First-principles data

amorphous SiO2 with one OH group to six Si (modelled as Si36O75H6), reaction Si-O + H2S → Si-SH + H-O of one molecule with one Si-O bond, at one 1.61 Å bond picked for a low product, with the attacked Si bonded to 4 O, and the leaving O to 2 Si at an angle of 141° to the bond | PBE0-D3(BJ) on r2SCAN+rVV10 geometries (remark: barely checked against measurements; the glass is a bond-switching model; probably about 0.2 eV too low, to judge by coupled cluster on molecules) | TS energy (relative to the isolated molecule and bare glass): 1.57 eV | Ea (from the molecule's lowest state next to the bond): 1.89 eV
(101) face of alpha-cristobalite SiO2 carrying 4.9 hydroxyls per square nanometre as single silanols, C atom (in a molecule with no bond to the surface; bonded to 3 H and C; one of 2 alike) of intact adsorbed SiMe3(NEt2), coverage 0.61 per nm² | HSE06 ΔSCF on r2SCAN+rVV10 geometries (remark: not checked against measurements) | core-level C 1s binding-energy shift (relative to C bonded to 3 H and C in gaseous SiMe3(NEt2)): -0.03 eV
α-AlF3(01-12) at the pentacoordinated surface site, ligand transfer F* + SOCl2 → Cl* + SOFCl, which hands Cl to a top Al atom (originally bonded to 5 F), 1.92 nm² cell | r2SCAN+rVV10 (remark: this method missed its lab check on barriers; a higher saddle may lie on the way; a lower path may exist; the barrier may be largely the molecule's release from another site; the ligand ends on another atom) | effective barrier including desorption, defined as the largest rise from any state to a later state: 1.81 eV
H(ads) on TaSi2(10-12) (Si termination, I precoverage 6.5 nm⁻²), 1.53 nm² cell | rev-vdW-DF2 (remark: the surface itself rearranges; the search may have missed a lower arrangement of the layer) | shortest H-Ta distance (adsorbate H, surface Ta): 1.91 Å
near-interface oxygen interstitial in SiO2/4H-SiC(1-100), 0.0 Å into the 4H-SiC from interface 2, bonded to 2 Si at charge +1, bonded to 2 Si at charge -2 | DFT-HSE06 (remark: one site in one model; its rebonding leaves an atom further out short of a bond; its depth differs with its charge; this method missed its lab check) | C-13 Fermi contact hyperfine constant A_iso of the most spin-polarized atom, charge state -1: 81.4 MHz
interstitial H in the near-interface region of the Si3N4/GaN(1-100) system, 4.6 Å into the amorphous Si3N4 from interface 2, bonded to 1 N at charge +1, bonded to 1 Si at charge -1 | DFT-HSE06 (remark: one site in one model; one charge is only metastable; this method missed its lab check; includes rebonding) | configuration-coordinate difference ΔQ between the +1 and -1 charge states: 4.8 amu^½ Å
monoclinic HfO2 [P21/c], In on Hf's site next to S on O's site, charge 0, spin 1/2, on the O site with 3 Hf at a mean 2.08 Å, about C1 symmetry, nucleus: O with 4 Hf at 2.15 to 2.24 Å, 2.85 Å from the atom with the most spin | r2SCAN on HSE06 geometries (remark: this charge is never the stable one) | electric quadrupole interaction constant eQV_zz/h of O-17: -0.61 MHz | N↑ − N↓ in the atom's Voronoi cell: 0.043 electrons
RhAl [Pm-3m, No. 221], Bi diffusion via vacancies, on Rh's site, paired with a vacancy of Rh, rich limits set by the pure elements or spontaneous vacancies, ignoring other compounds | PBEsol on r2SCAN geometries (remark: the same calculation in r2SCAN missed its lab check; may not be converged with the cell's size; an upper bound; diffusion in real samples may be far faster) | Q with thermal equilibrium vacancies (Rh-rich limit): 4.91 eV | Q with thermal equilibrium vacancies (Al-rich limit): 2.98 eV
cubic perovskite SrTiO3, Ga substituting for Ti (Ga(Ti)) | DD-RSH-CAM (remark: this method missed its lab check) | ε(+1/-1) − Ev: 1.13 eV | Ec − ε(+1/-1): 3.14 eV
monoclinic ZrO2 [P21/c], C on O's site next to Sr on Zr's site, charge -1, spin 1/2, on the O site with 3 Zr at a mean 2.09 Å, about C1 symmetry, nucleus: O with 4 Zr at 2.13 to 2.27 Å, 2.71 Å from the atom with the most spin | r2SCAN on HSE06 geometries | electric quadrupole interaction constant eQV_zz/h of O-17: -0.84 MHz | N↑ − N↓ in the atom's Voronoi cell: 0.013 electrons
the reaction SiCl2* → SiCl* + Cl* on Si-terminated Mo3Si(110) precovered with 8.9 C per nm², 1.35 nm² cell | RPBE//rev-vdW-DF2 (remark: the surface itself rearranges; an adsorbed state may be short-lived; the saddle has no imaginary mode on a rigid slab; may include a further rebuilding of the surface) | energy barrier for the surface reaction from the adsorbed initial state: 0.31 eV
Ir [Fm-3m], step along [1-10] on the (110) surface, unreconstructed, one layer high, from the vicinal (5 5 -1) surface with terraces 9.6 Å wide | DFT-PBEsol (remark: the same calculation in r2SCAN+rVV10 missed its lab check; not converged with the slab's thickness or the k-mesh; the unreconstructed terrace may be unstable against steps) | ledge formation energy per edge repeat unit: -109 meV | formation energy per unit length of step edge: -40.1 meV/Å
O elimination from adsorbed RhO(cod), giving Rh(cod)* and O*, on Rh(100), cod: 1,5-cyclooctadiene | harmonic transition-state theory on rev-vdW-DF2 (remark: this method missed its lab check on barriers; the saddle has no imaginary mode on a rigid slab) | log10 of the forward rate constant in s⁻¹ at 200 °C: 11.3 | log10 of the forward rate constant in s⁻¹ at 300 °C: 11.6 | log10 of the forward rate constant in s⁻¹ at 400 °C: 11.8 | log10(k_rev/s⁻¹) at 300 °C, per site at unit coverages: 10.3
2nd intermediate of H3O⁺-mediated acid hydrolysis of the Si–O bond of Si(OSiH3)(OH)2–OSiH3 (cluster model, SiO2) in aqueous solution, 6 further explicit waters, etchant at 1 mol/L, associative path; at this point: adduct | B3LYP-D4/C-PCM | Si–O distance to the leaving group: 1.868 Å
a-InGaO (In:Ga = 2:1), O atom (bonded to 3 In and 1 Ga at 1.97 to 2.27 Å), defect-free, quenched sample 7 | DFT-r2SCAN (remark: such values missed their lab check; a learned potential made the glass) | ¹⁷O C_Q: 3.35 MHz | asymmetry ηQ of the quadrupole coupling tensor: 0.38
an extra Co atom in amorphous Hf2Si2O5N2, mean over cells' lowest sites | DD-PBE0 on r2SCAN geometries (remark: not checked against measurements; a learned potential made the glass; charge or spin leaves the guest in some cells; this method may prefer other sites) | ε(+3/+2) − Ev: 0.70 eV
the reaction Ru(EtCp)(dmpd)(g) + 13/3 HCHO(g) → Ru(s) + 7 C2H2(g) + 13/3 CO(g) + 22/3 H2(g), dmpd: 2,4-dimethylpentadienyl | rev-vdW-DF2 (remark: this method missed its lab check, putting depositions too far uphill) | electronic reaction energy ΔEr: 19.19 eV | ΔrG at 200 °C, pi = 1 bar for every gas: 7.87 eV | ΔrG at 300 °C, pi = 1 bar for every gas: 5.93 eV | ΔrG at 400 °C, pi = 1 bar for every gas: 3.97 eV
Ge(100)-(2×1) slab with one SH at the same end of every dimer in a row and one H at the opposite end, N atom (in C6H18HfN3; bonded to 2 C and Hf; one of 3 alike) of the adsorbed product of the step S-H* + Hf(NMe2)4 → S-Hf(NMe2)3* + HNMe2, coverage 0.78 per nm² | HSE06 ΔSCF on r2SCAN+rVV10 geometries (remark: its lab check passed, but had no case like this; the product may have lower forms) | EB(N 1s) (adsorbate-free surface E_vac = 0, calibrated to one experimental line): 402.92 eV
TaN(100) (cubic, clean, distorted), surface Ta atom (bonded to 5 N, and to C of the adsorbate; 0.6 Å below the adsorbate-free surface's top heavy atom) beside intact adsorbed Pt(MeCp)Me3, coverage 0.65 per nm² | PBEsol ΔSCF on r2SCAN+rVV10 geometries (remark: its lab check passed, but had no case like this; the thin slab distorts; the surface is metastable, as it has a lower form; partly dissociated, with a bond stretched by over 18%; the slab is probably too thin, so it may be 0.4 eV off; its calibration, in a metal, may not carry over) | Ta 4f7/2 binding energy (referenced to the Fermi level, calibrated to one measured line): 23.78 eV
gas-phase ligand exchange Rh(hfac)(CO)2 + SiH2Cl2 → RhCl(CO)2 + SiH2ClOC(CF3)(CHC(CF3)(O)), hfac: hexafluoroacetylacetonate | PW6B95-D3(BJ)//ωB97X-D3(BJ) (remark: not checked against measurements; the saddle lies below the separated products; a lower saddle may exist) | ΔH‡(298 K) relative to separated reactants on the singlet surface: 87.5 kJ/mol
zinc-blende ZnS [F-43m], interstitial Na, with the pure elements as reservoirs | DFT-HSE06 (remark: a lower state may be missing; not checked against measurements) | defect formation enthalpy with the Fermi energy at midgap: 0.52 eV | favoured charge state with the Fermi energy at the middle of the band gap: 1 e | energy of formation for net charge +1 with the electron chemical potential at the VBM: -1.17 eV
gaseous PdCpH, name: (cyclopentadienyl)hydridopalladium | PBE0-D3(BJ)//ωB97X-D3(BJ) (remark: not checked against measurements; lacks the spin-orbit correction) | vertical detachment energy (VDE) of the anion: 2.10 eV
Cu [Fm-3m, No. 225], random distribution of Ru on the Cu sublattice, 5.8 per 100 lattice sites, atoms at rest, averaged over directions | PBEsol + Kubo-Greenwood | residual electrical resistivity: 57.2 micro-ohm cm | ρ_res/c (c = defect concentration): 9.9 μΩ cm per % of sites
polar orthorhombic (Pca21) Hf0.5Zr0.5O2 with Ba on 3.12% of the cation sites and compensating vacancies on 1.56% of the O sites, (111) film at +2% biaxial strain, one quasi-random Zr16Hf15BaO63 cell, uniform polarization reversal with the polar and spacer layers swapping roles | DFT-r2SCAN (remark: the same calculation in r2SCAN+rVV10 missed its lab check; another path to the same state is lower; real films switch at far lower fields) | intrinsic coercive field for forward switching, from the steepest slope of the energy path: 9.2 MV/cm | backward intrinsic coercive field (maximum-slope estimate from the switching path): 8.9 MV/cm